First-principles data

rev-vdW-DF2 run on the reaction SiH2I2* → SiHI2* + H* on Ni/Si-terminated NiSi(010) (axes b < a < c) finished: TS Si···H distance (bond cleavage) = 2.09 angstrom, imaginary frequency of the transition state (magnitude, rigid slab) = 416 cm-1, net Bader charge of the adsorbate at the transition state = -0.10 e, change in forward activation energy on including zero-point energy = -0.05 eV
rev-vdW-DF2 run on the reaction Si3H8* + Br* → SiH3SiH2SiH2* + HBr* on Si-terminated C54-TiSi2(111) finished: TS Si···H distance (bond cleavage) = 1.83 angstrom, transition-state H–Br distance for the bond being formed = 1.72 angstrom, imaginary frequency of the transition state (magnitude, rigid slab) = 564 cm-1, net Bader charge of the adsorbate at the transition state = -0.56 e, change in forward activation energy on including zero-point energy = -0.07 eV
rev-vdW-DF2 run on decomposition of adsorbed SiH2Br2 to adsorbed SiHBr2 and adsorbed H on the silicon-terminated (10-11) face of hexagonal MoSi2 (remark: the saddle is mainly another motion than the bond's breaking; further bonds break past the saddle) finished: TS Si···H distance (bond cleavage) = 1.51 angstrom, imaginary frequency of the transition state (magnitude, rigid slab) = 17 cm-1, net Bader charge of the adsorbate at the transition state = -0.04 e, change in forward activation energy on including zero-point energy = -0.03 eV